* ScPtNiCu (Pmmm): LDA volume 13.2 Å3/atom
* CuAuAg4 (C2/m): PBEsol electronic density of states near the Fermi level (within about 0.2 eV) 0.271 states/eV per atom, G_VRH 32.35 GPa, Young's modulus E in the Hill approximation 89.82 GPa, Hill-averaged Poisson ratio 0.388, aggregate compressional wave velocity V_P 3.834 km s⁻¹, transverse elastic wave velocity in the polycrystal 1.639 km s⁻¹